Calculated properties

Formula  Symmetry  Case  Method  Remark  Result
LaSeCl  Pnma, no. 62  (100) face, film 7.5 angstroms in thickness  HISS  doubtful: it includes the strain energy of another functional's geometry  surface formation energy 0.71 J m-2
Ca4SnP  P4/mmm, no. 123  neutral Ca-on-Sn antisite defect, 24-atom host supercell, chemical potentials taken from the elemental phases  PET-OMAD-S (machine-learned potential)  -  ΔE_f 4.95 eV
K2LiScCl6  I4/m, no. 87  (100) face, film 13.8 angstroms in thickness  r2SCAN meta-GGA  -  surface formation energy 0.32 J m-2
Ca2LaSbO6  P21/c, no. 14  (001) face, film 12.3 angstroms in thickness  HSE06 hybrid DFT  doubtful: the cells may differ in a second way, such as a distortion that only some of them made, so their differences needn't come from the stated change  ionization potential 5.16 eV